Simulation summary

- melt-quenched amorphous InGaZnO4 (quench rate 270 K/ps), In atom (bonded to 6 O at 2.11 to 2.27 Å), pristine structure from quench run 1: r2SCAN meta-GGA (remark: such values missed their lab check, which had only other elements; a learned potential made the glass) C_Q (e²qQ/h) of ¹¹⁵In 270 MHz, EFG asymmetry parameter η 0.40